Calculations on MnOF (Imma) with r²SCAN+U yield a separation of the two highest valence bands in the VBM spin channel of 0.00 eV.
With r²SCAN+rVV10, we obtain for Tl2PrBiS4 (P2/m) an energy separation between the two highest valence bands of 1.06 eV.
With r²SCAN shifted to the HSE06 gap, we obtain for BaY₂O₄ (Fd-3m, no. 227) a zero-frequency electronic refractive index of 1.87, an ε_inf of 3.50, a real part of the complex refractive index at 589 nm of 1.90, a V-number of 38, an absorption threshold for vertical transitions at α = 1 μm⁻¹ of 5.41 eV and a calculated offset of the absorption onset above the band gap of 0.60 eV.
With r²SCAN+U, we obtain for Ca2CrF8 (P-1) a bulk modulus K of 74 GPa.
Calculations on FeF6 (C2/c) with r²SCAN+U+rVV10 yield an average electron effective mass of 7.40 mₑ.
With r²SCAN+rVV10 shifted to the HSE06 gap, we obtain for Cs₄NpO₅ (I4, no. 79) an absorption threshold for vertical transitions at α = 1 μm⁻¹ of 4.42 eV, a calculated offset of the absorption onset above the band gap of 0.78 eV, an absorption threshold for vertical transitions at α = 10 μm⁻¹ of 4.90 eV, an α_dir(589 nm) of 0.00 per μm and a maximum theoretical PV efficiency for a 0.5-micrometer-thick absorber (direct absorption only) of 0.0 %.
Calculations on ZrRuB₄ (Cmmm, no. 65) with DFT-r2SCAN yield a real part ε1 of the complex permittivity for 633 nm light of 3.6 and an ε″(633 nm) of 21.
Calculations on Hf₃Pt₅ (P4/mmm, no. 123) with DFT-r2SCAN yield a Hf–Pt nearest-neighbor distance of 2.73 angstrom and a distance between nearest platinum atoms of 2.79 angstrom.